With AM05, we obtain for La2YLuO6 (P3m1) (+0.5% uniaxial strain along [0001]) an average electron effective mass of 1.05 m_e.
With DFT (PBE), we obtain for zinc-blende AlP (F-43m) (+1.6% biaxial strain in the (001) plane, other dimensions held) a min. optical phonon freq. at Γ (imag. as negative) of 410.5 cm^-1.
With MACE-MPA-0 (machine-learned potential), we obtain for SiGe (Imm2) a cell volume per atom of 21.7 A^3/atom.
With DFT (PBE), we obtain for AlGaInN3 (Cm) a cell volume per atom of 12.6 A^3/atom.
With BLYP, we obtain for AlV3O6 (R3) (+2.4% uniaxial strain along [0001]) an electronic DOS in a window of about ±0.2 eV centered on the Fermi energy of 0.645 states/eV per atom, a near-E_F spin polarization of 99.93 % and a largest single-site spin moment (m_max) of 1.865 Bohr magnetons.
With PET-OMAD-S (machine-learned potential), we obtain for Al4PAs3 (Pm) an E_f of -0.46 eV per atom.
Calculations on AlCdInO4 (R3m) with DFT (PBEsol) yield an E_f of -1.96 eV per atom.
Calculations on calcite-type ScBO3 (R-3c) with DFT (PBE) yield a Voigt–Reuss–Hill shear modulus of 78.61 GPa, a modulus of elasticity (Hill average) of 202.6 GPa, a C11 of 320.7 GPa, a C12 of 122.7 GPa and a C13 of 100.8 GPa.
With rSCAN, we obtain for PbZr2Si3 (C2/m) an electronic DOS in a window of about ±0.4 eV centered on the Fermi energy of 0.312 states/eV per atom.
With CHGNet 0.3.0 (machine-learned potential), we obtain for CoAuIn4 (R-3m) (+2.4% biaxial strain in the (10-10) plane, other dimensions held) an E_strained − E_unstrained of 9.140 meV/atom and an average in-plane stress (tensile positive) of 2.584 GPa.
With DFT-LDA, we obtain for SnCo (Pm-3m) a cell volume per atom of 14.6 A^3/atom.
With MACE-MPA-0+D3(BJ) (machine-learned potential), we obtain for TiSiO4 (I-4) a bulk modulus B_0 of 15 GPa.
With DFT (PBEsol), we obtain for SiO2 (silicon dioxide) (Pccn) a largest Si–ligand distance in the first coordination shell of 1.628 Å.
With DFT (PBE), we obtain for Ge5SiN8 (F-43m) a unit-cell edge length a of 8.225 Å, a volumetric mass density of 6.008 g/cm^3 and an average nearest-neighbor distance of 1.899 Å.
With PET-OMat-S (machine-learned potential), we obtain for geversite (platinum diantimonide) ((001) biaxial strain, ε = +3%) an E_strained − E_unstrained of 24.70 meV/atom and an average in-plane stress (tensile positive) of 5.256 GPa.
With r2SCAN meta-GGA, we obtain for HfZr2Ti3N6 (Cm) (-1.5% biaxial strain in the (001) plane) a cell volume per atom of 10.5 A^3/atom.
Calculations on MnCsAs3O9 (R3) with PBE+U yield an E_f of -1.86 eV per atom.
With r2SCAN meta-GGA, we obtain for InLi (R-3m) an electronic DOS in a window of about ±0.2 eV centered on the Fermi energy of 0.428 states/eV per atom, a ⟨v_F⟩ of 9.693 10⁵ m/s and a relative energy E_rel (reference: Fd-3m structure) of 142.3 meV/atom.
With r2SCAN meta-GGA, we obtain for Ga2PAs (Pmn21) a largest Ga–ligand distance in the first coordination shell of 2.451 Å.
With PBE+D3(BJ), we obtain for ReWS4 (Cm) ((100) biaxial strain, ε = +3%) (remark: doubtful: the average over energy may be far from the value at the Fermi level itself, and can even change the other way) an electronic DOS in a window of about ±0.2 eV centered on the Fermi energy of 0.507 states/eV per atom.
With HSE06@PBE, we obtain for In2SeS (Pm) ((001) biaxial strain, ε = +1.2%) a calculated E_g^dir of 0.910 eV.
Calculations on Sn3Sr2Ba2Si5 (Cm) (-3% equibiaxial strain in (001), other strain components zero) with r2SCAN meta-GGA (remark: doubtful) yield an E_strained − E_unstrained of 23.05 meV/atom.
Calculations on WMo3S8 (Pmm2) (+1.6% biaxial strain in the (001) plane) with GFN1-xTB (tight binding) (remark: doubtful: it relaxed to a cell whose proportions differ from the given one's by over 8%) yield an average electron effective mass of 0.82 m_e.
With DFT (PBE), we obtain for WTaS4 (P-6m2) (remark: doubtful: it includes the strain energy of another functional's geometry) an E_f of -0.92 eV per atom.
With SevenNet-l3i5 (machine-learned potential), we obtain for Zn3CaO4 (R3m) (under uniaxial strain of -2.4% in the [11-20] direction) an E_strained − E_unstrained of 2.236 meV/atom and a stress along the uniaxial loading direction (positive for tension) of -2.256 GPa.
With DFT (PBE), we obtain for a nanosheet of HfS2 (hafnium disulphide) an average nearest-neighbor distance of 2.558 Å, a distance between the outermost atomic planes of 2.896 Å, a unit-cell edge length a of 3.652 Å and a mean S-site bond distance (CN = 3) of 2.558 Å.
Calculations on Zr2PbBaO6 (P4/mmm) with DFT (PBEsol) (remark: doubtful: it includes the strain energy of another functional's geometry) yield a relative energy E_rel (reference: Amm2 structure) of 16.22 meV/atom.
Calculations on RuTiSr2O6 (I4/m) with TPSS yield an electronic DOS in a window of about ±0.4 eV centered on the Fermi energy of 0.253 states/eV per atom, a near-E_F spin polarization of -67.69 % and a largest single-site spin moment (m_max) of 1.369 Bohr magnetons.
Calculations on Al3Hf4C6 (P63/mmc) with DFT (PBEsol) yield a volumetric mass density of 9.384 g/cm^3, an average nearest-neighbor distance of 2.142 Å, a unit-cell edge length a of 3.300 Å, a lattice parameter c of 32.53 Å and a mean Hf-site bond distance (CN = 6) of 2.337 Å.
Calculations on Sn3ZnO4 (P4mm) with r2SCAN+rVV10 yield a calculated VBM–CBM gap of 1.32 eV.
Calculations on VZr2HfN4 (Pmm2) (with the lattice vectors of HfZr2TiN4) with HSE06 hybrid DFT yield a calculated VBM–CBM gap of 0.00 eV.
Calculations on RbNiSn3O8 (Cm) with PBE+U yield a cell volume per atom of 13.8 A^3/atom.